First-principles data

PBEsol predicts that La$_{2}$Ag$_{3}$CuSn$_{4}$ in P$\bar{4}$m2, #115 has a cell length a of 4.543 Å and a c lattice constant of 11.26 Å. HSE06 gives a S$_\text{O}$ center in BaB$_{2}$GeO$_{6}$ in R$\bar{3}$, #148 (on 1 of 24 sublattice sites) a cell length a of 4.902 Å, a c lattice constant of 17.62 Å, a d$_{avg}$ (doped site to nearest atom) of 1.820 Å and a relative change in volume per atom of 3.347 %.